Simulation summary

PBE0 predicts that CuAu-ordered Al₀.₅Ga₀.₅N (remark: doubtful: it includes the strain energy of another functional's geometry) has a ΔH_mix relative to GaN (F4̄3m) and AlN (F4̄3m) of 0.717 meV atom⁻¹.